Calculated properties

Task: estimate the r2SCAN meta-GGA result for a Hf substitutional on Sc in tetragonal Sc4TiAl3 in P4/mmm (sublattice concentration 1/16).
Answer: lattice constant a 4.802 Å, lattice constant c 6.856 Å, ⟨dNN⟩ (dopant site, 8-fold coordination) 2.932 Å and relative change in mean atomic volume -0.426 %

Q: What does HSE06 hybrid DFT give for the neutral Cr vacancy in rhombohedral Ti2Cr2CN3 in R-3m (32-atom supercell)?
A: The near-Fermi-level density of states (DOS, window half-width ≈ 0.4 eV) is 0.239 states/eV per atom, the electron spin polarization in an energy window around EF is 10.03 %, the net μ_spin per cell is 15.64 μ_B and the largest local magnetic moment (spin contribution) is 2.534 μ_B.

Task: estimate the r2SCAN meta-GGA result for rhombohedral HfZr2NbN4 in R-3m.
Answer: lattice constant a 3.206 Å, lattice constant c 31.25 Å, mass per unit volume 9.130 g/cm³, mean NN distance 2.247 Å and minimum atomic pair distance r_min 2.237 Å

Task: estimate the r2SCAN meta-GGA result for a (100)-oriented alpha-TiCu4 surface (d_slab = 8.7 Å).
Answer: mean NN distance 2.486 Å, height difference between the highest and lowest nuclei in the film 7.764 Å and minimum atomic pair distance r_min 2.405 Å